| compound | symmetry | method | remark | net spin moment [μ_B/atom] |
|---|---|---|---|---|
| Ca2LaOsO6 | Pc | DFT-r2SCAN | - | 0.0 |
| NaMn<sub>2</sub>AsTe | P3m1 | r²SCAN+rVV10 | - | 0.0 |
| YAcS<sub>3</sub> | Cmcm | DFT-r2SCAN | - | 0.0 |
| Gd<sub>2</sub>AlGe<sub>2</sub> | C2/c | DFT-r2SCAN | - | 3.0 |
| NaLiSiO3 | Pna21 | DFT-r2SCAN | - | 0.0 |
| NpB<sub>2</sub>O<sub>6</sub> | C2 | r²SCAN+rVV10 | the magnetic order is undecided | 0.0 |
| Ca<sub>2</sub>ThS<sub>3</sub> | P6<sub>3</sub>/mmc | r²SCAN+rVV10 | - | 0.0 |
| LiZnN | Pnma | r²SCAN+rVV10 | - | 0.0 |